Computed values

Task: estimate the HSE06 on r2SCAN geometries result for a Zn atom (bonded to 4 O; 3.97 Å from the defect) at an O vacancy (charge 0; the missing O was bonded to 1 Ga and 2 Zn; nearest metals Zn at 1.7 Å, Ga at 1.9 Å, Zn at 2.5 Å, Zn at 3.3 Å and Ga at 3.8 Å) in amorphous InGaZnO4 of low density (5.53 g/cm³) (remark: such values missed their lab check; a learned potential made the glass; it may ionize in a larger cell).
Answer: ⁶⁷Zn quadrupolar coupling constant C_Q -22.1 MHz